DFT results

According to r²SCAN, a-Ti0.50(Si,Ge)0.50/Si0.5Ge0.5 interface model 1 with B_Ge in plane 3 (site 3, first shell of 2 Ge and 2 Si) has a change in volume relative to the undoped structure of -11.8 Å3, an energy remaining after the dopant is removed of 0.00080 eV and an abs(ΔV) remaining after removal of the dopant of 0.088 Å3.
According to r²SCAN, a substitutional indium impurity at the a-Ti0.62(Si,Ge)0.38-on-Si0.5Ge0.5 contact (sample 1, atomic plane 3, Si site 1, first shell of 2 Ge and 2 Si) has a change in volume relative to the undoped structure of 8.12 Å3, an energy remaining after the dopant is removed of 0.00056 eV and an abs(ΔV) remaining after removal of the dopant of 0.10 Å3.
According to r²SCAN, B for Si in plane 4 (site 3, with 4 Si as neighbours) at a contact of amorphous Ti0.50Si0.50 on Si, sample 6 has a change in volume relative to the undoped structure of -11.3 Å3, an energy remaining after the dopant is removed of 0.00085 eV and an abs(ΔV) remaining after removal of the dopant of 0.0076 Å3.
According to r²SCAN, the carbon impurity in an open-volume site of an amorphous Ti0.50Si0.50 contact film on silicon (site 1, empty coordination shell, sample 12) has a change in volume relative to the undoped structure of 9.40 Å3, an energy remaining after the dopant is removed of 0.00038 eV and an abs(ΔV) remaining after removal of the dopant of 0.12 Å3.
According to r²SCAN, substitutional Sb on Si site 4 (7 Ti and 3 Si neighbors) in the film of the amorphous Ti0.50Si0.50/Si contact (sample 3) has a change in volume relative to the undoped structure of 8.54 Å3, an energy remaining after the dopant is removed of 0.00060 eV and an abs(ΔV) remaining after removal of the dopant of 0.19 Å3.
At the r²SCAN level, a substitutional phosphorus impurity at the a-Ti0.50(Si,Ge)0.50-on-Si0.5Ge0.5 contact (sample 3, atomic plane 3, Si site 1, first shell of 2 Ge and 2 Si) shows a change in volume relative to the undoped structure of 5.98 Å3, an energy remaining after the dopant is removed of -0.00065 eV and an abs(ΔV) remaining after removal of the dopant of 0.89 Å3.
At the r²SCAN level, Sb substituting for Ge in the film of an amorphous Ti0.50(Si,Ge)0.50 contact on Si0.5Ge0.5 (site 3, 1 Ti and 3 Ge neighbors, sample 11) shows a change in volume relative to the undoped structure of 5.27 Å3, an energy remaining after the dopant is removed of 0.00081 eV and an abs(ΔV) remaining after removal of the dopant of 0.081 Å3.
At the r²SCAN level, substitutional Ga on Si site 4 (6 Ti and 2 Si neighbors) in the film of the amorphous Ti0.50Si0.50/Si contact (sample 15) shows a change in volume relative to the undoped structure of 2.01 Å3, an energy remaining after the dopant is removed of 0.0016 eV and an abs(ΔV) remaining after removal of the dopant of 0.061 Å3.
According to r²SCAN, the P-on-Si defect in atomic layer 2 (site 1, next to 4 Si atoms) of the Si/amorphous Ti0.33Si0.67 junction, sample 3 has a change in volume relative to the undoped structure of -2.58 Å3, an energy remaining after the dopant is removed of 0.00057 eV and an abs(ΔV) remaining after removal of the dopant of 0.14 Å3.
According to r²SCAN, a-Ti0.50(Si,Ge)0.50/Si0.5Ge0.5 interface model 10 with Al_Ge in plane 3 (site 3, first shell of 2 Ge and 2 Si) has a change in volume relative to the undoped structure of -3.53 Å3, an energy remaining after the dopant is removed of 0.00014 eV and an abs(ΔV) remaining after removal of the dopant of 0.092 Å3.
At the r²SCAN level, the Sn_Si defect coordinated to 3 Hf and 3 Si at site 2 in plane 1 of Si/a-Hf0.50Si0.50 junction sample 3 shows a change in volume relative to the undoped structure of 8.90 Å3, an energy remaining after the dopant is removed of 0.00014 eV and an abs(ΔV) remaining after removal of the dopant of 0.29 Å3.
According to r²SCAN, the As-on-Si defect in atomic layer 1 (site 1, next to 4 Si atoms) of the Si/amorphous Ni0.50Si0.50 junction, sample 3 has a change in volume relative to the undoped structure of 2.48 Å3, an energy remaining after the dopant is removed of 0.00043 eV and an abs(ΔV) remaining after removal of the dopant of 0.013 Å3.
According to r²SCAN, In for Si in plane 3 (site 1, with 4 Si as neighbours) at a contact of amorphous Ti0.33Si0.67 on Si, sample 2 has a change in volume relative to the undoped structure of 2.10 Å3, an energy remaining after the dopant is removed of -1e-05 eV and an abs(ΔV) remaining after removal of the dopant of 0.29 Å3.
At the r²SCAN level, Ga for Si in plane 2 (site 1, with 2 Ge and 2 Si as neighbours) at a contact of amorphous Ti0.33(Si,Ge)0.67 on Si0.5Ge0.5, sample 3 shows a change in volume relative to the undoped structure of 1.58 Å3, an energy remaining after the dopant is removed of 0.00088 eV and an abs(ΔV) remaining after removal of the dopant of 0.27 Å3.
According to r²SCAN, the P-on-Si defect in atomic layer 1 (site 1, next to 4 Si atoms) of the Si/amorphous Pt0.50Si0.50 junction, sample 1 has a change in volume relative to the undoped structure of -0.990 Å3, an energy remaining after the dopant is removed of 0.00057 eV and an abs(ΔV) remaining after removal of the dopant of 0.092 Å3.
At the r²SCAN level, the P-on-Ge defect in atomic layer 3 (site 1, next to 4 Ge atoms) of the Ge/amorphous Ti0.50Ge0.50 junction, sample 2 shows a change in volume relative to the undoped structure of 1.95 Å3, an energy remaining after the dopant is removed of 0.00081 eV and an abs(ΔV) remaining after removal of the dopant of 0.022 Å3.
At the r²SCAN level, Se for Si in the film (site 6, with 7 Ti and 2 Si as neighbours) at a contact of amorphous Ti0.50Si0.50 on Si, wide sample 3 shows a change in volume relative to the undoped structure of 7.21 Å3, an energy remaining after the dopant is removed of 0.00076 eV and an abs(ΔV) remaining after removal of the dopant of 0.16 Å3.
According to r²SCAN, S_i in the a-Ti0.62(Si,Ge)0.38 layer of a contact to Si0.5Ge0.5 (site 1, coordination 4 Ti + 2 Ge + 1 Si, sample 4) has a change in volume relative to the undoped structure of 11.6 Å3, an energy remaining after the dopant is removed of 0.00030 eV and an abs(ΔV) remaining after removal of the dopant of 0.019 Å3.
At the r²SCAN level, a substitutional carbon impurity at the a-Ti0.62(Si,Ge)0.38-on-Si0.5Ge0.5 contact (sample 1, atomic plane 4, Si site 1, first shell of 2 Ge and 2 Si) shows a change in volume relative to the undoped structure of -15.6 Å3, an energy remaining after the dopant is removed of 0.00063 eV and an abs(ΔV) remaining after removal of the dopant of 0.017 Å3.
According to r²SCAN, the Se dopant in a void of the amorphous Ti0.50(Si,Ge)0.50 contact layer on Si0.5Ge0.5 (wide sample 3, site 1, coordinated by 2 Ti, 4 Ge and 3 Si) has a change in volume relative to the undoped structure of 10.9 Å3, an energy remaining after the dopant is removed of 0.29 eV and an abs(ΔV) remaining after removal of the dopant of 3.8 Å3.
At the r²SCAN level, the Sn_Si defect coordinated to 1 Mo and 4 Si at site 1 in plane 1 of Si/a-Mo0.33Si0.67 junction sample 2 shows a change in volume relative to the undoped structure of 9.47 Å3, an energy remaining after the dopant is removed of 0.0032 eV and an abs(ΔV) remaining after removal of the dopant of 0.48 Å3.
According to r²SCAN, the B_Si defect coordinated to 3 Hf and 3 Si at site 2 in plane 1 of Si/a-Hf0.50Si0.50 junction sample 3 has a change in volume relative to the undoped structure of -12.0 Å3, an energy remaining after the dopant is removed of 0.00061 eV and an abs(ΔV) remaining after removal of the dopant of 0.12 Å3.
According to r²SCAN, substitutional Sn on Si site 1 (3 Ti, 2 Ge and 1 Si neighbors) in plane 1 of the amorphous Ti0.62(Si,Ge)0.38/Si0.5Ge0.5 interface (sample 3) has a change in volume relative to the undoped structure of 8.09 Å3, an energy remaining after the dopant is removed of 0.00028 eV and an abs(ΔV) remaining after removal of the dopant of 0.032 Å3.
At the r²SCAN level, the P-on-Si defect in atomic layer 4 (site 2, next to 4 Si atoms) of the Si/amorphous Co0.50Si0.50 junction, sample 1 shows a change in volume relative to the undoped structure of -1.22 Å3, an energy remaining after the dopant is removed of 0.00041 eV and an abs(ΔV) remaining after removal of the dopant of 0.27 Å3.